Simulation summary

1. hexagonal Cu2La [#191]: GGA-PBEsol length of lattice vector a 4.270 angstrom, length of lattice vector c 3.772 angstrom, crystallographic density D_x 7.418 g/cm3, mean NN distance 2.678 angstrom; vs measured: a = 4.346, c = 3.807 Å (AlB2 type, X-ray powder diffraction)
2. skippenite (Bi2Se2Te) [R-3m], +0.8% uniaxial strain along [11-20]: PBE+D3(BJ) crystallographic density D_x 7.818 g/cm3, mean NN distance 2.945 angstrom, minimum first-shell coordination distance d_min of Bi 2.876 angstrom, longest center-to-vertex distance in the Bi coordination polyhedron 3.224 angstrom; vs measured: unstrained Bi2Se2Te (tetradymite structure, R-3m): density = 7.94 g/cm³ (from X-ray cell)
3. CdHgS2 [Cm]: Stillinger-Weber (force field) volume 25.0 Å³/atom
4. trigonal Na3Cl2I [#164], biaxially strained by +1.6% in the (0001) plane: PET-MAD-S 1.6 (machine-learned potential) (remark: without LO-TO splitting) maximum zone-center phonon frequency (no LO-TO splitting) 208 cm^-1